Computed values

| Crystal | Symmetry | Theory | net magnetization [μB per atom] |
|---|---|---|---|
| PdGeO$_4$ | P2$_1$/c | DFT-r2SCAN | 0.0 |
| CdCl2-type NiCl$_2$ | - | r²SCAN+U+rVV10 | 0.0 |